| Formula | System | Method | Remark | Result |
|---|---|---|---|---|
| oxygen vacancy (V_O) after addition of H and F, in the interfacial region of amorphous SiO2 on amorphous InGaZnO4 (model 2) | at a depth of 0.5 Å in amorphous InGaZnO4 from interface 1 | HISS | one site in one model; includes a wider rearrangement of the stack; a lower structure may be missing; not checked against measurements | binding energy (positive if bound) relative to a free H atom and a free F atom (charge +2 before and after) 8.37 eV; binding energy (positive if bound) relative to a free H atom and a free F atom (Fermi level at the VBM of amorphous InGaZnO4) 8.37 eV; binding energy (positive if bound) relative to a free H atom and a free F atom (Fermi level at mid-gap of amorphous InGaZnO4) 8.37 eV |
| an O vacancy with added H and F near the interface of amorphous Al2O3 on amorphous InGaZnO4 | 2.0 Å into the amorphous Al2O3 from interface 1 | HSE06 | one site in one model; a lower structure may be missing; not checked against measurements | binding energy (positive if bound) relative to a free H atom and a free F atom (charge +2 before and after) 8.12 eV; binding energy (positive if bound) relative to a free H atom and a free F atom (Fermi level at the VBM of amorphous InGaZnO4) 8.12 eV; binding energy (positive if bound) relative to a free H atom and a free F atom (Fermi level at mid-gap of amorphous InGaZnO4) 8.12 eV; binding energy (positive if bound) relative to a free H atom and a free F atom (Fermi level at the CBM of amorphous InGaZnO4) 8.12 eV |